DFT results

mTASK predicts that Sr2CrNbO6 in C2/m (spins ferromagnetic) has a maximum local spin moment of 2.978 Bohr magnetons.